Simulation summary

Calculations on antifluorite Mg2Sn(111) surface (3.9 Å film) with revPBE yield a calculated band gap of 0.3 eV. Experiment gives bulk Mg2Sn (antifluorite, Fm-3m) a band gap of 0.21 eV (298 K).

With r2SCAN0, we obtain for In5Al3P3Sb5 (Pm, #6) a calculated band gap of 1.3 eV.